## 3C-carborundum [F4̄3m], point defect Ga_C, in the q = -1 charge state
HSE06 (partly with r2SCAN force constants) + T-matrix results
remark: not checked against measurements; the defect's scattering is probably a little low; a weak resonance can come from the cell's size
resonant phonon-scattering frequency: 4.9 THz

## zinc-blende gallium monoarsenide, point defect C_Ga, in the q = +1 charge state
r2SCAN + T-matrix results
remark: not checked against measurements; the defect's scattering is probably a little low; a weak resonance can come from the cell's size
resonant phonon-scattering frequency: 3.6 THz

## C [Fd-3m], interstitial B, neutral, 1 unpaired electron
PBEsol (partly with r2SCAN force constants) + T-matrix results
remark: not checked against measurements; leaves out scattering by the defect's spin or reorientation; from a small supercell, whose images affect the defect strongly
resonant phonon-scattering frequency: 8.6 THz

## wurtzite aluminium nitride, point defect As_N, charge state q = 0
PBEsol (partly with r2SCAN force constants) + T-matrix results
remark: not checked against measurements
resonant phonon-scattering frequency: 3.7 THz

## diamond cubic Si [Fd-3m], interstitial Ti, charge +1, 3 unpaired electrons
r2SCAN + T-matrix results
remark: not checked against measurements; leaves out scattering by the defect's spin or reorientation
resonant phonon-scattering frequency: 7.2 THz